{"compound": "La3Zn4Si4", "space_group": "Immm, #71", "method": "r2SCAN", "shortest Si–Si distance [Å]": 2.38, "Zn–Si nearest-neighbor distance [Å]": 2.41, "La–Zn nearest-neighbor distance [Å]": 3.20, "La–Si nearest-neighbor distance [Å]": 3.24}
{"compound": "ZrNb2", "space_group": "I4/mmm", "method": "r2SCAN", "shortest Nb–Nb distance [Å]": 2.77, "Zr–Nb nearest-neighbor distance [Å]": 3.05}
{"compound": "MnPt4CuGa2", "space_group": "P4/mmm, #123", "method": "r2SCAN", "Mn–Pt nearest-neighbor distance [Å]": 2.66, "Pt–Cu nearest-neighbor distance [Å]": 2.66, "Pt–Ga nearest-neighbor distance [Å]": 2.66}
{"compound": "C3H6IN3S2", "space_group": "C2/c, #15", "method": "r²SCAN+rVV10", "H–N nearest-neighbor distance [Å]": 1.02, "C–H nearest-neighbor distance [Å]": 1.09, "C–N nearest-neighbor distance [Å]": 1.32, "C–S nearest-neighbor distance [Å]": 1.75, "H–I nearest-neighbor distance [Å]": 2.57}
{"compound": "PtAg2Au6", "space_group": "C2/m, #12", "method": "r2SCAN", "Pt–Au nearest-neighbor distance [Å]": 2.82, "shortest Au–Au distance [Å]": 2.83, "Ag–Au nearest-neighbor distance [Å]": 2.84}
{"compound": "YO2", "space_group": "P-1, #2", "method": "r2SCAN", "shortest O–O distance [Å]": 1.34, "Y–O nearest-neighbor distance [Å]": 2.20}
{"compound": "YPt2O6", "space_group": "P-31m, #162", "method": "r2SCAN", "Pt–O nearest-neighbor distance [Å]": 1.99, "Y–O nearest-neighbor distance [Å]": 2.28}
{"compound": "ordered VBr1.5Cl0.5", "space_group": "C2/m, #12", "method": "r²SCAN+U+rVV10", "V–Cl nearest-neighbor distance [Å]": 2.51, "V–Br nearest-neighbor distance [Å]": 2.63}